Simulation summary

K3ZnF6 [P2_1/c] by r2SCAN => number of electrons in occupied 3p states per K atom 6.0, occupied K 3p band centre relative to EF -10.21 eV, number of electrons in occupied 3d states per Zn atom 9.7, occupied Zn 3d band centre relative to EF -4.73 eV, number of electrons in occupied 2p states per F atom 5.7, occupied F 2p band centre relative to EF -1.73 eV
Zr2In [C2/m] by r2SCAN => imaginary part of the dielectric constant due to interband transitions at 3 eV 17, imaginary part of the dielectric constant due to interband transitions at 5 eV 8.7
YScRhPt [P4mm] by r2SCAN => width of the hyperbolic frequency range 0.00 eV, mean imaginary part of the interband dielectric function from 800 to 2500 nm 25
In4GaSn [P4/mmm] by r2SCAN (remark: elastically unstable) => density ρ 7.10 g/cm3
Fe9Rh7 [Pm-3m] by r2SCAN => logarithmic derivative of the magnetic moment with respect to volume 0.38, bulk modulus B 203 GPa
FeNiIr4Ga2 [P4/mmm] by r2SCAN => absolute local spin moment on Fe including SOC 3.41 μ_B, absolute local spin moment on Ni including SOC 1.08 μ_B, absolute local spin moment on Ir including SOC 0.50 μ_B, net spin moment with SOC 6.46 μB per formula unit
Fr2PoS2 [Cmc2_1] by r2SCAN+rVV10 => Po–S nearest-neighbor distance 2.55 angstrom, Fr–S nearest-neighbor distance 3.53 angstrom
Eu7H12Cl2 [P-6] by HSE06 => computed band gap 2.3 eV
Ba2Pt6SiAs [R-3m] by r2SCAN => cell volume per atom 21 Å³/atom
NaLiUF6 [P4_2nm] by r2SCAN+U => absolute local spin moment on U including SOC 1.58 μ_B, net spin moment with SOC 1.91 μB per formula unit
Cs5CrCl8 [Cmmm] by r2SCAN+U+rVV10 => net magnetization 0.2 μB per atom
Ba2Ag4InGe3 [P-4m2] by r2SCAN => Ag–Ge nearest-neighbor distance 2.65 angstrom, Ag–In nearest-neighbor distance 2.79 angstrom, Ba–Ge nearest-neighbor distance 3.50 angstrom